Calculated properties

[transition-state theory on r2SCAN+rVV10] single Cu adatom on Cu(111) with a 3:1 Cu:Pb mixed surface layer (remark: not checked against measurements; the added element's arrangement is assumed): hopping rate per path in the easiest direction at 25 °C = 7800 s⁻¹, hopping rate per path in the easiest direction at 100 °C = 400000 s⁻¹, hopping rate per path in the easiest direction at 250 °C = 3.6e+07 s⁻¹, hopping rate per path in the easiest direction at 400 °C = 4.3e+08 s⁻¹
[transition-state theory on RPBE with PBEsol's prefactor] a single Ni adatom on one layer of pseudomorphic Ni on Ru(0001) (remark: not checked against measurements; it's partly embedded in the top layer; the added element's arrangement is assumed): hopping rate per path in the easiest direction at 25 °C = 1e+11 s⁻¹, hopping rate per path in the easiest direction at 100 °C = 2.3e+11 s⁻¹